With r²SCAN, we obtain for Ba2Mn3ZnGe4 [P4/nmm] a net spin moment of 0.00 Bohr magnetons per atom.
Calculations on BaSb₂V₂ [C2/m] with r²SCAN yield a theoretical density of 5.86 g/cc, a decomposition energy (negative if stable) of 189 meV per atom, a cohesive energy Ec of 3.77 eV atom⁻¹ and a DOS(EF) of 0.46 per eV per atom.